First-principles data

[r²SCAN+rVV10] Cmmm BiTi8O7(010)/Pnma BaCl2(001) stack: shortest distance across the interface = 2.64 angstrom, interface dipole Δ = 0.359 eV